DFT results

[r2SCAN+D3(BJ)] monoclinic TaW₃S₇Se in #6, neutral selenium antisite on the sulfur site (Se_S) (site 2 of 7), 24 atoms/cell: density of states within about 0.4 eV of the Fermi level = 0.258 states/eV per atom
[DFT (r2SCAN)] tetragonal ordered AlP₀.₈Sb₀.₂ in #82, neutral aluminum antisite on the antimony site (Al_Sb), 40 atoms/cell: net spin moment of the cell = 2 μB, largest spin moment on one atom = 0.375 μB
[B3PW91] tysonite LaF₃ in #165: calculated widest gap near the Fermi level = 9.772 eV, calculated gap between filled and empty levels = 9.772 eV [measured: band gap = 9.7 eV]
[SevenNet-l3i5 (machine-learned potential)] rhombohedral magnesium zinc oxide MgZn₆O₇ in #160, neutral oxygen vacancy (V_O) (site 5 of 7), 42 atoms per supercell, pure elements as reference: defect formation energy = 3.98 eV
[hybrid DFT (HSE06)] monoclinic beryllium mercury zinc sulfide Be₂HgZn₃S₆ in #5: volume = 18.6 Å³ per atom
[M11] monoclinic SnPb₅S₃Te₃ in #8: calculated band gap = 5.55 eV
[DFT (LDA)] trigonal TaSeTe in #156: density of states within about 0.2 eV of the Fermi level = 0.636 states/eV per atom, mean Fermi velocity = 4.580 10⁵ m/s
[PET-OMAD-S (machine-learned potential)] trigonal Rh-Au-Sn compound RhAuSn₂ in #164: energy of formation = -0.38 eV per atom
[DFT (PBEsol)] tetragonal Ti-Mn-Al compound TiMnAl₂ (110) in #123, 5.9 Å thin film: work function = 4.28 eV
[r2SCAN+D3(BJ)] orthorhombic WMoSSe₃ in #26, two-dimensional (2D) nanosheet, 2-layer-thick film: cleavage energy = 0.48 J/m²
[DFT (PBEsol)] orthorhombic Pd-Bi compound Pd₂Bi in #36: lowest optical phonon at the zone centre (negative if imaginary) = 39.76 cm⁻¹
[DFT (PBEsol)] Hf2MoPd in Fm-3m, neutral Pd vacancy, 32-atom cell: density of states within about 0.4 eV of the Fermi level = 0.598 states/eV per atom
[DFT (r2SCAN)] orthorhombic Pb₂Sn₂SeSTe₂ in #25 (remark: doubtful: the cell and its end members may not have kept one structure): energy of mixing from PbSnSeTe and PbSnSTe in the Pmm2 structure = 2.945 meV/atom
[HSEsol] rhombohedral Mg-Ag-Ga compound MgAg₃Ga₃ (10-11) in #166, 12.6 Å thin film (remark: doubtful): density of states within about 0.2 eV of the Fermi level = 0.234 states/eV per atom
[PET-OMat-S (machine-learned potential)] monoclinic mercury indium lead chloride HgIn₂PbCl₄ in #12: energy of formation = -1.00 eV per atom
[DFT (PBEsol)] Ti4MoSi3 in Cmmm, neutral Si-on-Mo antisite, 32-atom cell, from the pure elements: defect formation energy = 0.37 eV
[DFT (r2SCAN)] double perovskite Ba₂CaReO₆ in #87: density of states within about 0.4 eV of the Fermi level = 0.473 states/eV per atom
[DFT (r2SCAN)] tetragonal La-Au-Ga compound La₂AuGa₇ in #115: lattice constant a = 4.412 Å, lattice constant c = 10.45 Å
[r2SCAN+D4] Mg2Cd3S3Se2 in R3m, (11-20) surface, 8.3 Å film: surface energy = 0.54 J/m²
[PBEsol+D3(BJ)] tetragonal gold tin antimonide Au₃SnSb₂ in #139, substitutional bismuth on the tin site (Bi_Sn), site fraction 1/5: density of states within about 0.4 eV of the Fermi level = 0.416 states/eV per atom
[DFT (PBEsol)] double perovskite Sc₂MnNiO₆ (010), 8.0 Å thin film (remark: not the ground state): largest spin moment on one atom = 2.543 μB
[PET-OMat-S (machine-learned potential)] monoclinic InGa₅Al₄P₆Sb₄ in #8: longitudinal speed of sound in a polycrystal = 5.013 km/s, transverse speed of sound in a polycrystal = 2.863 km/s, elastic Debye temperature = 324.3 K
[DFT (r2SCAN)] monoclinic lanthanum palladium germanide LaPd₅Ge₂ in #12: density of states within about 0.4 eV of the Fermi level = 0.466 states/eV per atom
[DD-RSH-CAM] orthorhombic sodium palladium oxide Na₂Pd₃O₄ in #71, neutral sodium vacancy (V_Na), 36 atoms/cell: calculated gap between filled and empty levels = 0.000 eV